Calculated properties

With SCAN, we obtain for RbAlSe2 (R-3m, no. 166) (remark: doubtful) a mean electron mass of 0.36 electron masses.